FeNbSe₂ (P2₁/c) / rVV10 / enthalpy of formation -0.50 eV/atom
ZnYIn (P-62m) / PET-OMAD-S (machine-learned potential) / enthalpy of formation -0.50 eV/atom
RhLa₂Se (R-3m) / DFT-PBEsol / enthalpy of formation -1.26 eV/atom
WRb₂ClI₅ (I4mm) / optB88-vdW (remark: doubtful: it includes the strain energy of another functional's geometry) / enthalpy of formation -1.12 eV/atom
Zn₂Ca₃Si₄ (C2/m) / hybrid DFT (HSE06) (remark: doubtful: it includes the strain energy of another functional's geometry) / enthalpy of formation -0.43 eV/atom
Zn₄Cd₂Mg₆Te₃S₉ (Pm) / DFT-PBEsol / enthalpy of formation -0.87 eV/atom
SnWS₃Se (Imm2) / DFT (r2SCAN) / enthalpy of formation -0.51 eV/atom
In₂Al₂Cu₂Ag (Amm2) / PET-OMat-S (machine-learned potential) / enthalpy of formation 0.08 eV/atom
Co₄RbKSe₄ (Cmmm) / DFT (r2SCAN) (remark: doubtful: it relaxed to a cell whose proportions differ from the given one's by over 8%) / enthalpy of formation -0.61 eV/atom
Bi₃Zn₂Ba₄Sb (Cm) / DFT (r2SCAN) / enthalpy of formation -0.92 eV/atom
Co2Pt2PdNi (P4mm) / MS1 (remark: doubtful: it includes the strain energy of another functional's geometry) / enthalpy of formation -0.18 eV/atom
Ni₅Pt₇Co₃Mn (Imm2) / DFT-PBEsol / enthalpy of formation -0.08 eV/atom
Ca₆SeTe₄S (C2/m) / PET-OMat-S (machine-learned potential) / enthalpy of formation -1.77 eV/atom
Sc2IrPt3 (R-3m) / hybrid DFT (HSE06) / enthalpy of formation -0.99 eV/atom
NbMo₂TiTe₄Se₄ (Pm) / mBEEF (remark: doubtful: it includes the strain energy of another functional's geometry) / enthalpy of formation -0.54 eV/atom
Sn₃Pb₂SrSe₉ (C2) / DFT (r2SCAN) (remark: doubtful: it includes the strain energy of another functional's geometry) / enthalpy of formation -0.53 eV/atom
SnV₃Se₈ (P-3m1) / BEEF-vdW / enthalpy of formation -0.50 eV/atom
Ti₃Se₄STe (Cm) / vdW-DF-cx (remark: doubtful: it includes the strain energy of another functional's geometry) / enthalpy of formation -1.22 eV/atom
CuScB (Cmcm) / DFT (r2SCAN) / enthalpy of formation -0.52 eV/atom
LaIr2PdAl4 (R-3m) / r2SCAN+SOC (remark: doubtful: it includes the strain energy of another functional's geometry) / enthalpy of formation -0.86 eV/atom
Re₆V₅Si (Cmmm) / PET-MAD-S 1.6 (machine-learned potential) / enthalpy of formation -0.40 eV/atom
Ni₂SeTe₂ (P-1) / DFT (r2SCAN) / enthalpy of formation -0.15 eV/atom
Nb₂Ta₉ (C2/m) / PET-OMAD-S (machine-learned potential) / enthalpy of formation 0.00 eV/atom
FeCo4Pt (P6/mmm) / DFT (r2SCAN) / enthalpy of formation -0.08 eV/atom